Crystal	Symmetry	System	Method	Remark	Result
the gas-phase dissociative electron attachment e⁻ + OPh → Ph⁻ + O	-	parent molecule: phenoxyl radical	ωB97M-V//ωB97X-D3(BJ)	not checked against measurements	thermochemical threshold Eth(0 K) 4.38 eV
electron-impact fragmentation of SiH(NH2)2 gas into the positive ion SiH(NH2)⁺ and the negative ion NH2⁻	-	-	r2SCAN-D4//ωB97X-D3(BJ)	not checked against measurements	thermochemical threshold Eth(0 K) 10.60 eV
lone sodium adatom on suspended monolayer 1H-WSe2 with a tungsten monovacancy	-	-	HSE06+rVV10 on r2SCAN+rVV10 geometries	not checked against measurements; leaving the opening costs more	ΔE‡ for passage through the sheet from the most stable site 1.15 eV
gaseous Ge(CH2Ph)Cl3⁺	-	doublet, cation of: (benzyl)trichlorogermane	ωB97X-D3(BJ)	-	maximum Cl-Ge-Cl angle 112 deg
gaseous RuH	-	name: ruthenium monohydride	ωB97M-V//ωB97X-D3(BJ)	spin-contaminated	energy of the relaxed anion relative to the anion at the neutral geometry 0.00 eV
reaction Cu(hfac)2* → Cu(hfac)* + hfac* on Cu(111)	-	hfac: hexafluoroacetylacetonate	r2SCAN+rVV10//rev-vdW-DF2	this method puts whole depositions too far uphill	reaction energy with each species adsorbed separately -0.01 eV
zinc-blende SiGe	F-43m	interstitial vanadium (V, which isn't a vacancy), an ordered alloy, net spin 2 μB at charge +1 and 1 μB at charge 0, in a metastable form at charge +1	HSE06	a lower electronic state was found; the spin is unsure	(0/1+) thermodynamic transition level above the valence band edge 0.91 eV; (0/1+) thermodynamic transition level below the conduction band edge 0.18 eV
orthorhombic CoP	-	-	rev-vdW-DF2	not checked against measurements	enthalpy of formation at 298 K from solid Co and black phosphorus (harmonic approximation) -0.607 eV per atom
the reaction cyclo[CCCHCHCHCH]* → CCHCHCHCHC* on Ru(0001)	-	-	harmonic transition-state theory on r2SCAN+rVV10//rev-vdW-DF2	the same calculation in rev-vdW-DF2 missed its lab check on barriers	log10 k_fwd (s⁻¹) at 200 °C 5.1; log10 k_fwd (s⁻¹) at 300 °C 6.5; log10 k_fwd (s⁻¹) at 400 °C 7.5; log10(k_rev/s⁻¹) at 300 °C -2.9
Y/Nb-substituted BaTiO3 in the perovskite structure (1 Ti-site Y and 1 Ti-site Nb per 8 f.u.)	-	lowest-energy config. found, stress = 0, SG Cm, pseudocubic a ≤ b ≤ c	r2SCAN+rVV10	not checked against measurements	lattice constant a 4.051 Å; b-axis lattice constant 4.051 Å; c 4.125 Å; Vf.u. 67.68 Å³; average M–X–M angle between connected octahedra 171.3 deg; maximum deviation from 90° of the angles between lattice vectors 0.2 deg
AlH2(EtCp) adsorbed on Al/Ir-terminated IrAl(110)	-	-	rev-vdW-DF2	a bond is so stretched that an adsorbate may be little more than its pieces; a pose with a barely broken bond is lower; some starts fell apart, so it may be short-lived	minimum bond length from adsorbed-species aluminum to surface iridium 2.46 Å; nearest-neighbor distance from adsorbate Al to surface Al 2.88 Å; minimum bond length from adsorbed-species carbon to surface iridium 2.27 Å; minimum bond length from adsorbed-species hydrogen to surface iridium 1.64 Å; largest C-C bond length inside the adsorbate 1.52 Å; Al-C bond length of the adsorbed species 2.47 Å
beta-Si3N4	P63/m	Cr substitutional on Si, charge 0, spin 1, about Cs symmetry, nucleus: N with 2 Si at 1.73 Å and 1 Cr at 1.79 Å, 1.79 Å from the atom with the most spin	HSE06	-	¹⁴N isotropic hyperfine coupling constant -5.71 MHz; ¹⁴N dipolar HFCC A_dip (A∥ = A_iso + 2A_dip) 0.62 MHz; ¹⁴N NQCC -1.14 MHz; asymmetry parameter η 0.22; spin-up minus spin-down electron count in the atom's Voronoi cell -0.033 electrons; s-projected spin magnetization within the atom's PAW sphere -0.005 electrons
a free-standing (001) film of 6 cation layers cut from polar orthorhombic (Pca21) Hf0.5Zr0.5O2	-	polar axis c, Hf and Zr in alternate planes, with 2 H2O taken up on each face and 1 × (H⁺ taken off on the positive face and H⁺ added on the negative face) per 26 Å² cell	r2SCAN+rVV10	not checked against measurements; rough, as the bare film leaves this phase	total adsorption energy E_ads of H2O per cell, referenced to the clean film (negative = exothermic) -6.948 eV
α-cristobalite SiO2(101) with 4.9 single Si-OH groups per nm²	-	reaction OH* + CF3COOH → O2CCF3* + H2O (surface group's replacement), cell cross-section 1.63 nm² parallel to the surface	r2SCAN+rVV10	the saddle covers only a later part of the step	zero-point energy correction to the activation energy from the adsorbed state 0.00 eV; zero-point vibrational energy (ZPVE) correction to the TS energy, relative to the separated reactants 0.04 eV
loss of one H atom from adsorbed CH2NH to the surface, forming CH2N* and H*, on Si-terminated MoSi2(112) in the tetragonal phase	-	-	r2SCAN+rVV10//rev-vdW-DF2	not checked against measurements	reaction energy with each species adsorbed separately -0.17 eV
free pair of neutral lithium and iridium atoms	-	lowest-lying state found, central collision (b = 0), energy in the centre-of-mass frame	scalar-relativistic r2SCAN	not checked against measurements	distance of closest approach at 300 eV 0.536 Å; distance of closest approach at 1000 eV 0.353 Å; distance of closest approach at 3000 eV 0.2214 Å
slab model of the orthorhombic Pca21 HfO2 (010) surface (free-standing, 6 cation layers)	-	polar c direction, ε∥ = +1.5% (biaxial), both faces bare	HSE06 on r2SCAN+rVV10 geometries	not checked against measurements; it may have no barrier to the lower form; only metastable	surface formation energy (mean of both faces, relative to the equally strained crystal) 1.85 J/m^2; total energy referenced to the zero-strain bulk monoclinic phase (space group P21/c) 610.8 meV per cation; absolute electrostatic potential energy difference between the vacuum regions on either side of the slab 0.00 eV
orthorhombic ZrSi2	Cmcm	(111) face, outer planes as cut: Si2/Si/Zr/Zr at depths of 0.0/0.8/0.9/1.7 Å, axes: 3.7 × 14.8 × 3.7 Å	optB88-vdW//rev-vdW-DF2	not checked against measurements	surface formation energy (at mid-range chemical potentials) 1.67 J/m^2
low-density amorphous structure of InGaZnO4 at 4.75 grams per cubic centimetre	-	O atom (bonded to 1 In and 2 Zn; 3.97 Å from the defect) at interstitial H (charge -1; as a hydroxyl; nearest metals Zn at 2.6 Å, In at 2.8 Å, In at 2.8 Å, Zn at 2.9 Å and Zn at 3.1 Å)	r2SCAN	such values missed their lab check; a learned potential made the glass; it may ionize in a larger cell; metals trap two of the electrons, and in HSE06 such forms are almost never as stable as charge +1	¹⁷O QCC (C_Q) 6.41 MHz; electric field gradient asymmetry parameter 0.31
gaseous SnI4	-	name: tin tetraiodide	ωB97M-V without VV10//ωB97X-D3(BJ)	not checked against measurements	orientationally averaged static electronic polarizability 27.3 Å³
SnO2 (space group P42/mnm) with 3.12% of the Sn atoms replaced by Ta (8.6×10²⁰ cm⁻³)	-	neutral dopants in a periodic supercell, undoped r2SCAN lattice parameters, without SOC	LAK on r2SCAN geometries	not checked against measurements	mean energy of the lowest Ta d level in the conduction band (above the valence band edge) 3.58 eV; bottom of the lowest Ta d level in the conduction band (above the valence band edge) 3.51 eV; top of the lowest Ta d level in the conduction band (above the valence band edge) 3.65 eV; filling of the lowest Ta d level in the conduction band 0.0 %; share on Ta of the lowest Ta d level in the conduction band 64 %
gaseous SiF2I2	-	name: difluorodiiodosilane	ωB97X-D3(BJ)	-	center-to-ligand Si-F separation 1.582 Å; center-to-ligand Si-I separation 2.381 Å; F–Si–F interatomic angle 107 deg; F-Si-I bond angle 109 deg; I–Si–I interatomic angle 113 deg
gaseous Mg(iPr-amd)2	-	name: bis(N,N'-diisopropylacetamidinato)magnesium	PBE0-D3(BJ)//ωB97X-D3(BJ)	not checked against measurements	ionisation energy (vertical) 6.63 eV; adiabatic IE 6.62 eV
splitting of chemisorbed PCH3 into adsorbed CH3 and a phosphorus adatom on Al-terminated θ-CuAl2(001)	-	-	rev-vdW-DF2	-	C–P distance in the transition state, breaking bond 2.39 Å; ν‡ (magnitude of the imaginary frequency, fixed slab) 382 1/cm; total net Bader charge of the adsorbed species in the TS geometry -1.85 e; ZPE correction to the forward barrier -0.08 eV
Si(110), with one H on each top Si atom, after replacing 4.8 H per nm² by Cl	-	reaction H(surface) + 1/2 Cl2(g) → Cl(surface) + 1/2 H2(g), 1.25 nm² cell	r2SCAN+rVV10	this method missed its lab check on metals	average reaction energy from zero to this coverage -1.77 eV
gaseous Hmmp	-	name: 1-methoxy-2-methyl-2-propanol	r2SCAN-D4//ωB97X-D3(BJ)	-	adiabatic IE 8.37 eV
hydroxylated m-ZrO2(-111) with 4.5 bridging OH/nm²	-	tricarbonyl(trimethylenemethane)ruthenium adsorbed on a full inhibitor layer of aniline (bound by aniline + OH* → C6H6N* + H2O; 2.3 per nm²), less one molecule per cell,, cell footprint 1.33 nm²	transition-state theory on HSE06-D3(BJ)//r2SCAN+rVV10	not checked against measurements; with estimated vibrations	molecular desorption activation energy from the local Arrhenius slope at 250 °C 1.06 eV; log10 k_des (k_des in s⁻¹) for desorption of the intact molecule at 150 °C 4.2; log10 k_des (k_des in s⁻¹) for desorption of the intact molecule at 250 °C 6.7; log10 k_des (k_des in s⁻¹) for desorption of the intact molecule at 350 °C 8.3
SiO2 on Si(110)	-	Si dangling bond (backed by three Si, a centre of the Pb family) near the interface, 1.0 Å from interface 1 on the Si side	HSE06	one site in one model; shallow levels aren't counted	stable charge state at the Si VBM 1 e; stable defect charge at the n-type limit of the Si gap (EF = E_CBM) -1 e
gas-phase protolysis NiCp2 + HI → NiCpI + CpH	-	-	transition-state theory with Eckart tunneling on PW6B95-D3(BJ)//ωB97X-D3(BJ)	the same calculation in ωB97M-V missed its lab check on rates	log₁₀ of the second-order rate constant (cm³ molecule⁻¹ s⁻¹) in the infinite-pressure limit at 100 °C -22.3; log₁₀ of the second-order rate constant (cm³ molecule⁻¹ s⁻¹) in the infinite-pressure limit at 200 °C -20.3; log₁₀ of the second-order rate constant (cm³ molecule⁻¹ s⁻¹) in the infinite-pressure limit at 300 °C -18.9; log₁₀ of the second-order rate constant (cm³ molecule⁻¹ s⁻¹) in the infinite-pressure limit at 400 °C -18.0
SiH3SiH2* → SiH3* + SiH2* on Si-terminated tetragonal WSi2(112)	-	-	optB88-vdW//rev-vdW-DF2	the same calculation in rev-vdW-DF2 missed its lab check; no saddle, as the path falls straight to the products	E_max(proposed path) − E(adsorbed reactant) 0.54 eV
2H-AlN	-	Al self-interstitial, charge 0, spin 1/2, about Cs symmetry, nucleus: Al with 4 N at 1.89 to 2.12 Å and 1 Al at 2.48 Å, 3.0 Å from the atom with the most spin, mean of 2 alike	PBEsol on HSE06 geometries	the isotropic part lacks core polarization	²⁷Al isotropic hyperfine coupling constant 33.4 MHz; axial hyperfine coupling constant b of ²⁷Al with A∥ = a + 2b 7.42 MHz
the gas-phase dissociation HfH(NMe2)2⁺ → Hf(NMe2)2 + H⁺	-	-	ωB97M-V//ωB97X-D3(BJ)	not checked against measurements	reaction energy for dissociation at 0 K 10.68 eV